Calculated properties

NiMg3O4 [Cmmm, #65] / r2SCAN+U / c_v at 298 K 0.765 J/g·K